Formula  Space group  Theory  CBM Rashba splitting parameter calculated with r²SCAN [eV Å]  Fraction of the CBM spin texture along a single axis (r2SCAN) [%]  Overall proportion of CBM spin polarization along one axis from r2SCAN [%]  Valley splitting energy at the top of the valence band with the r2SCAN meta-GGA [meV]
BiTeBr  P3m1  r²SCAN with spin-orbit coupling  2.54  50  50  0.000
BiGaO3  Cm  r²SCAN with spin-orbit coupling  0.36  77  77  0.000
ordered CuGa0.5Al0.5Se2  Pc, #7  r²SCAN with spin-orbit coupling  0.07  54  54  0.000